First-principles data

With LDA, we obtain for a parallel bilayer of MoSi2N4 in AbBcBbA AbBcBbA stacking (at +2% biaxial strain, sites lettered from the bottom, anions in capitals) (remark: not checked against measurements) a relative stacking energy (reference: AbBcBbA BcCaCcB) of 48.56 meV per unit cell and a spacing of the atomic planes bounding the van der Waals gap of 3.663 Å. With r2SCAN+rVV10, we obtain for a bilayer of MoSiGeN4 (N-Ge-N-Mo-N-Si-N from the bottom) on MoSi2N4 with its upper layer shifted 7/12 of the cell's long diagonal from AbBcBbA AbBcBbA stacking (sites lettered from the bottom, anions in capitals, strained to a common lattice, AbBcBbA BcCaCcB is at 1/3) (remark: not checked against measurements) a relative stacking energy (reference: AbBcBbA BcCaCcB) of 10.92 meV per unit cell, a spacing of the atomic planes bounding the van der Waals gap of 2.976 Å and an electrostatic potential difference (vacuum above minus vacuum below) of 518.1 mV. Calculations on a bilayer of WSiGeN4 (N-Ge-N-W-N-Si-N from the bottom) on MoSi2N4 in AbBcBbA CaAbAaC stacking (sites lettered from the bottom, anions in capitals, strained to a common lattice) with optB86b-vdW (remark: not checked against measurements) yield a relative stacking energy (reference: AbBcBbA BcCaCcB) of 4.76 meV per unit cell, a spacing of the atomic planes bounding the van der Waals gap of 2.951 Å, an electrostatic potential difference (vacuum above minus vacuum below) of 454.8 mV, a frequency of the shearing vibration between rigid layers of 15.3 cm-1 and an ω$_{LBM}$ (rigid layers) of 29.2 cm-1.